We ran r²SCAN with HSE06 band edges on a Sm-for-Mg substitution in Mg2SiO4 (No. 164) (1a position with (x, y, z) = (0, 0, 0)) (remark: further charges may be stable) and found that its E_ZPL (hole capture, initial charge 0) is 5.75 eV, its structural relaxation energy after a defect of charge 0 captures a hole is 0.71 eV, its average phonon energy for hole capture in charge state 0 is 92 meV, its lower-bound estimate of the Huang–Rhys parameter S for hole trapping in charge state 0 is 7.8, its classical hole capture barrier (q = 0) is 8.89 eV and its photoluminescence peak energy for radiative recombination of a valence-band hole with the defect in charge state 0 is 5.04 eV.